| compound | symmetry | system | method | remark | result |
|---|---|---|---|---|---|
| zinc-blende GaAs | F-43m | W on Ga's site, charge 0, spin 1/2, about D2d symmetry, nucleus: As with 4 Ga at 2.45 to 2.46 Å, 4.7 Å from the atom with the most spin, mean of 4 alike | PBEsol on HSE06 geometries | the ground state is unsure | ⁷⁵As NQCC -3.96 MHz; spin density integrated over the atom's Voronoi cell 0.001 electrons |
| monoclinic HfO2 | - | complex formed by Sr replacing Hf and W replacing Hf (Sr_Hf–W_Hf), +1 charge state, S = 1/2, symmetry close to C1 | PBEsol on HSE06 geometries | this charge is never the stable one | total spin population on the Hf atoms -0.02 electrons; total spin population on the O atoms 1.00 electrons; total spin population on the Sr atoms 0.02 electrons; total spin population on the W atoms 0.00 electrons |
| aqueous conversion of [Fe(NH2OH)2(H2O)4]²⁺ (octahedral, quintet, ligand bound by 1 O on N and 1 amine N, protonated at O on N and amine N) to [Fe(NH2OH)2(H2O)3]²⁺ (trigonal bipyramidal, quintet, ligand bound by 2 O on N, protonated at amine N ×2) | - | balanced by liquid water; ligand, in any protonation state: hydroxylamine | r2SCAN-D4/SMD//B3LYP-D4 with no outer waters | not checked against measurements | standard Gibbs free energy change at 25 °C 17.1 kJ mol⁻¹ |
| α-cristobalite SiO2(101) surface with 4.9 single silanol groups/nm² | - | reaction Sn-O-H* + SiCl4 → Sn-O-SiCl3* + HCl (next cycle's ligand exchange; following O-H* + SnCl4 → O-SnCl3* + HCl and then O-SnCl3* + H2O → O-SnCl2(OH)* + HCl and then O-SnCl2(OH)* + H2O → O-SnCl(OH)2* + HCl and then O-SnCl(OH)2* + H2O → O-Sn(OH)3* + HCl; the grafted Sn is bonded to one O and one OH of the surface), simulation box cross-sectional area: 1.63 nm2 | transition-state theory on rev-vdW-DF2//r2SCAN+rVV10 | r2SCAN+rVV10 missed its lab check on barriers; a higher saddle may lie on the way; the starting surface has a lower form | log10 of the pseudo-first-order rate constant (s⁻¹) for reaction of a free site with the gas at 1 Torr and 100 °C 0.5; log10 of the pseudo-first-order rate constant (s⁻¹) for reaction of a free site with the gas at 1 Torr and 200 °C 0.5; log10 of the pseudo-first-order rate constant (s⁻¹) for reaction of a free site with the gas at 1 Torr and 300 °C 0.5; log10 of the pseudo-first-order rate constant (s⁻¹) for reaction of a free site with the gas at 1 Torr and 400 °C 0.6; log10 k for the surface reaction of the adsorbed reactant (k in s⁻¹, 100 °C) 5.6; log10 k for the surface reaction of the adsorbed reactant (k in s⁻¹, 200 °C) 6.8 |
| Si0.5Ge0.5(100)-(2×1), with one H on each dimer atom | - | etch step (*Ge)2(*SiH)Ge• + SF6(g) → (*Ge)2(*SiH)GeF + SF5(g) (the dangling bond taking F from SF6), 1.22 nm² cell | r2SCAN+rVV10 | its k-points omit Γ, so the gap may be too wide; one random arrangement of the alloy | vacuum-aligned HOMO level of the starting slab -4.99 eV; vacuum-aligned LUMO level of the starting slab -4.10 eV; position of the slab's highest occupied electronic level after the step and loss of any gaseous product (vacuum level set to zero) -5.38 eV |
| beta-Ga2O3 | C2/m | P replacing O (P_O), 4-fold Ga-coordinated O site, mean distance 2.01 Å, total magnetic moment 0 μB for q = +5 and 1 μB for q = +4 | HISS | it has rearranged away from the named sites; the same atoms are lower as another defect; one charge is never the lowest (negative U); an unsure charge correction; such values missed their lab check | vertical optical transition energy for electron ionization at q = +4 4.46 eV |
| P_1 on Ru(0001) | - | - | PBEsol | the same calculation in r2SCAN+rVV10 missed its lab check on barriers | hopping diffusion barrier E_hop along the lowest-barrier direction 0.464 eV |
| clean Rh(111) | - | Cl atom (in Cl3MoO; bonded to Mo, and to Rh of the surface; one of 2 alike) of the adsorbed product of the step MoOCl4 → MoOCl3* + Cl*, θ = 1.01 nm⁻² | PBEsol ΔSCF on r2SCAN+rVV10 geometries | not checked against measurements; the product may have lower forms | BE(Cl 2p3/2) + Φ(adsorbate-free surface) − BE(Cl 2p3/2, Cl bonded to Mo in MoOCl4 gas) -2.00 eV |
| a-Si3N4 surface model with 4.3 NH2 sites and 4.3 NH sites per nm² | - | etch step (*N)3Si(NH2) + HF(g) + NH3(g) → (*N)3SiF + NH3(g) + NH3(g) (HF replacing NH2, with NH3 as the proton's relay), Si site with initial Si-N bond lengths of 1.72, 1.75, 1.77 and 1.77 Å, cleavage of the 1.72 Å bond, 1.16 nm² surface cell | transition-state theory on rev-vdW-DF2//r2SCAN+rVV10 | r2SCAN+rVV10 missed its lab check on barriers; its edge-sharing tetrahedra may be unusually reactive; one patch of a glass that a learned potential made; one site of one small amorphous model; the barrier may be largely the molecule's release from another site; the surface is metastable, as it has a lower form | log₁₀ of the surface reaction rate constant k (s⁻¹) from the adsorbed state at 25 °C -9.2; log₁₀ of the surface reaction rate constant k (s⁻¹) from the adsorbed state at 250 °C 0.3 |
| rock-salt MgO | - | Ag replacing Mg (Ag_Mg), charge 0, spin 1/2, about D4h symmetry, nucleus: Mg with 6 O at 1.99 to 2.12 Å, 4.25 Å from the atom with the most spin, mean of 4 alike | DD-PBE0 on HSE06 geometries | the isotropic part lacks core polarization | A_iso(²⁵Mg) -0.66 MHz; ²⁵Mg axial hyperfine parameter b (A∥ = a + 2b) -0.17 MHz |
| near-interface O vacancy in Al2SiO5/GaN(0001) | - | amorphous Al2SiO5 side of interface 1, 0.8 Å in, GaN Ga face (0001), bonded to 2 Al + 1 Ga | TASK | one site in one model; shallow levels aren't counted; a lower structure may be missing | equilibrium trap charge state with the Fermi level at Ev of GaN 2 e; stable charge state at the CBM of GaN 0.00 e |
| OH/H-terminated Ge(100)-(2×1) (one of each per dimer, all OH on one side of the row) | - | etch step (*Ge)2(*GeH)Ge(OH) + HF(g) + HF(g) → (*Ge)2GeF(OH) + *GeH2 + HF(g) (HF breaking the Ge-Ge dimer bond, with a second HF as the proton's relay), at the Ge initially bonded to O at 1.80 Å and to Ge at 2.44, 2.45 and 2.51 Å, breaking its 2.51 Å bond, 1.28 nm² cell | RPBE//r2SCAN+rVV10 | not checked against measurements | total binding energy of the two coadsorbed reactants relative to the free molecules and surface (negative if bound) -0.94 eV; reaction energy from separated reactants to separated products -0.04 eV; reaction energy from separated reactants to adsorbed products -0.10 eV; desorption energy of the gas-phase product 0.06 eV |
| BH2OC(CF3)(CHC(CF3)(O))/Ir(100) | - | - | detailed balance with unit sticking on optB88-vdW//rev-vdW-DF2 | the same calculation in rev-vdW-DF2 missed its lab check on binding energies; a lower, chelated state may have been missed; some starts fell apart, so it may be short-lived | log10 k_des(200 °C) in s⁻¹ -0.4; log10 k_des(300 °C) in s⁻¹ 3.0; log10 k_des(400 °C) in s⁻¹ 5.3 |
| interstitial O near the interface of amorphous HfO2 on amorphous SiO2 | - | 2.1 Å into the amorphous HfO2 from interface 2, bonded to 1 Hf + 1 Si at charge 0, bonded to 2 Hf + 1 Si at charge -2 | r2SCAN | one site in one model; a metastable level in HSE06; the defect moves or rebonds away from this site; its depth differs with its charge; the same calculation in HSE06 missed its lab check | ε(0/-1) − E_VBM, a-HfO2 1.17 eV |
| adsorbed H2 on the mixed Ni/Si-terminated (111) surface of NiSi with an ethylcyclopentadienyl (EtCp) precoverage of 1.9 per nm² | - | slab area 1.54 × 10⁻¹⁴ cm² per cell | r2SCAN+rVV10//rev-vdW-DF2 | the same calculation in rev-vdW-DF2 missed its lab check on clean surfaces; the clean surface's cell may differ in width | change in adsorption energy relative to the clean surface (positive = weaker binding) -0.02 eV |
| diamond cubic Si | Fd-3m | Au on Si's site next to In on Si's site, charge -1, spin 1/2, about Cs symmetry, nucleus: Si with 3 Si at 2.32 to 2.36 Å and 1 Au at 2.38 Å, with the most spin, mean of 2 alike | r2SCAN on HSE06 geometries | the isotropic part lacks core polarization | A_iso(²⁹Si) -94.4 MHz; A_dip(²⁹Si) (A∥ = A_iso + 2A_dip) -21.2 MHz |
| wurtzite AlN | P6_3mc | complex formed by Hf replacing Al and the H interstitial (Hf_Al–H_i), lowest-energy configuration for each charge state | DD-r2SCAN | the pair may not be bound; not checked against measurements | ΔV_rel (q = +2, EF = EV) 10.1 Å³; relaxation volume in charge state +2 with the Fermi level at the conduction band minimum 24.1 Å³; change in formation energy per unit tensile biaxial strain in the (001) plane for charge state +2 with the Fermi level at the valence band maximum -62 meV/%; dE_f/dε for uniaxial stress ∥ [100] (ε > 0 in tension, q = +2, EF = E_VBM, min. over orientations) -26 meV/%; maximum strain derivative of the defect formation energy over orientations, uniaxial tension along [100], charge state +2, Fermi level at the VBM -20 meV/% |
| TiSi2(001) (Strukturbericht C54, clean surface) | - | N atom (bonded to 2 C and Hf, and to Ti of the surface; one of 2 alike) of intact adsorbed HfCp(NMe2)3, θ = 0.64 nm⁻² | r2SCAN ΔSCF on r2SCAN+rVV10 geometries | not checked against measurements; the thin slab distorts; the surface is metastable, as it has a lower form; partly dissociated, with a bond stretched by over 18%; at best metastable, as a reacted form is lower | core-level N 1s binding-energy shift (relative to N bonded to 2 C and Hf in gaseous HfCp(NMe2)3, a mean over 3 such atoms, after adding the adsorbate-free surface's work function) -0.54 eV; initial-state part of the N 1s shift (relative to N bonded to 2 C and Hf in gaseous HfCp(NMe2)3, a mean over 3 such atoms, after adding the adsorbate-free surface's work function) 1.42 eV; final-state (screening) part of the N 1s shift (relative to N bonded to 2 C and Hf in gaseous HfCp(NMe2)3, a mean over 3 such atoms, after adding the adsorbate-free surface's work function) -1.96 eV |
| monoclinic O2Zr | P2_1/c | complex formed by La replacing Zr and Ta replacing Zr (La_Zr–Ta_Zr), charge -1, spin 1/2, about C1 symmetry, nucleus: Zr with 7 O at 2.05 to 2.27 Å, 3.41 Å from the atom with the most spin | r2SCAN on HSE06 geometries | - | spin density integrated over the atom's Voronoi cell 0.016 electrons |
| reaction TaH3Cp2(g) + 2 SiH4(g) → TaSi2(s) + 5 C2H2(g) + 11/2 H2(g) | - | - | ωB97M(2) with measured sublimation enthalpies and rev-vdW-DF2's formation energy of the solid | the same calculation in ωB97M-V missed its lab check | reaction enthalpy at 298 K 9.31 eV |
| fluorinated anatase TiO2(001) carrying 4.7 atop F per square nanometre | - | etch step *TiF + HCl(g) → *TiF-Cl + H (on 1 O) (HCl splitting its H-Cl bond), periodic surface cell, 1.28 nm² in area | r2SCAN+rVV10 | not checked against measurements; a higher saddle may lie on the way; the saddle covers only a later part of the step | intrinsic activation energy (relative to the adsorbed reactant) 0.36 eV; relative energy of the transition state, with the separated reactants as zero -0.12 eV; maximum energy climb along the reaction path, from any state to a later one 0.36 eV |
| intermediate in the gas-phase oxidative addition of N2H4 to NiCl2 to give Ni(NH2)2Cl2 | - | triplet, both the breaking and the forming bonds present | ωB97M-V//ωB97X-D3(BJ) | not checked against measurements | ΔH_298 with respect to the isolated reactants -118.1 kJ mol⁻¹ |
| amorphous In-Zn-O with In:Zn = 1:2 | - | Zn atom (bonded to 4 O; to 5 O without the defect; 2.98 Å from the defect) at interstitial H (charge +1; as a hydroxyl; nearest metals Zn at 2.3 Å, In at 2.7 Å, Zn at 2.8 Å, In at 2.9 Å and Zn at 3.0 Å) | LAK on r2SCAN geometries | such values missed their lab check; a learned potential made the glass; includes a lasting rearrangement of the glass | electric quadrupole interaction constant C_Q(⁶⁷Zn) 13.1 MHz |
| O diffusion along the coincidence interface of Ru(0001) with O-terminated α-quartz SiO2(0001) | - | 13:4 heterointerface supercell, azimuthal angle 13.9°, misfit strain of -0.9% and -0.9% accommodated in SiO2 | PBEsol | the same calculation in r2SCAN missed its lab check; an idealized interface | relative energy of substitutional O, referenced to the most stable O state there 1.29 eV |
| Ga7AlAs8 (gallium aluminum arsenide) | F-43m | Au replacing Al (Au_Al), ordered alloy | r2SCAN | this charge state isn't settled | nearest-neighbour distance dNN of Au (neighbour: As), charge 0 2.47 Å; magnitude of the Au displacement from its lattice site for defect charge 0 0.06 Å |
| amorphous In-Ga-O with In:Ga = 3:1 | - | In atom (with a share of the trapped electrons; neighbours O at 2.15, 2.17, 2.21 and 2.27 Å; nearest metal In at 3.02 Å; 1.74 Å from the defect) at an O vacancy holding one H (charge -1; as H on metal; the missing O was bonded to 4 In; nearest metals In at 1.7 Å, In at 2.3 Å, In at 2.4 Å, In at 2.7 Å and In at 3.2 Å) | r2SCAN ΔSCF | not checked against measurements; a learned potential made the glass; it may ionize in a larger cell; metals trap two of the electrons, and in HSE06 such forms are almost never as stable as charge +1; without the cell's charged background, about 0.2 eV higher per unit of positive charge | In 3d XPS binding energy shift vs. the mean over In atoms in the defect-free film -0.61 eV |
| 2H-MoTe2 (P63/mmc) with V on 4.17% of the Mo sites (5.4×10²⁰ cm⁻³) | - | bulk layered crystal, periodic array of neutral dopants, at the undoped r2SCAN+rVV10 lattice, no spin-orbit coupling | r2SCAN on r2SCAN+rVV10 geometries | the same calculation in HSE06 missed its lab check | calculated carrier-induced bandgap shift at matched hole density (undoped host, uniform neutralising background) 0.005 eV |
| Ni3Si (nickel silicide) | Pm-3m | Zr diffusion by exchange with a vacancy, Ni sublattice, paired with V_Ni, rich limits at the elemental references or the onset of spontaneous vacancy formation, other compounds not considered | optB86b-vdW on r2SCAN geometries | the same calculation in r2SCAN missed its lab check; diffusion in real samples may be far faster | Ea for diffusion, equilibrium cv, Ni-rich 2.12 eV; Ea for diffusion, equilibrium cv, Si-rich 1.52 eV |
| amorphous Ga-Zn-O with Ga:Zn = 1:1 | - | Ga atom (bonded to 5 O; 2.46 Å from the defect) at interstitial H (charge -1; as a hydroxyl; nearest metals Zn at 2.2 Å, Zn at 2.4 Å, Ga at 2.5 Å, Ga at 3.0 Å and Ga at 3.0 Å) | r2SCAN | such values missed their lab check; a learned potential made the glass; metals trap two of the electrons; includes a lasting rearrangement of the glass | ⁷¹Ga quadrupole coupling C_Q (eQV_zz/h) 24.0 MHz; electric field gradient asymmetry parameter 0.59 |
| dissociative (e,2e) reaction of gas-phase ZrCl3(NiPr2) leading to atomic Cl and rearranged ZrCl2(NiPr2)⁺ | - | - | r2SCAN-D4//ωB97X-D3(BJ) | not checked against measurements | reaction threshold energy from thermochemistry at 0 K 11.35 eV |
| Ag on the Ru site at the Σ3 (111)[1-10] symmetric tilt grain boundary of CsCl-type RuAl | - | solute coverage 6.49 atoms/nm² | PBEsol + Landauer transport | the same calculation in r2SCAN missed its lab check on pure metals' clean boundaries; the solute hardly binds there; the solute's site lies off the boundary plane; may not be converged | ΔγGB (specific resistance change from the clean GB) 0.4 fΩ m²; RA product 1.90 fΩ m²; average probability of electron reflection 72.5 %; area-normalized Landauer conductance 0.3819 ×10¹⁵ S/m² |
| gaseous S2Cl2 | - | name: disulfur dichloride | binary-encounter-Bethe (BEB) theory on G0W0 levels//ωB97X-D3(BJ) | not checked against measurements | electron-impact TICS at 100 eV 13.3 Å²; electron-impact TICS at 200 eV 10.1 Å²; electron-impact TICS at 500 eV 5.70 Å²; electron-impact TICS at 1000 eV 3.39 Å² |